C12H12I4CuN2 in P-1 by rVV10 => atomic volume 13.7 Å^3/atom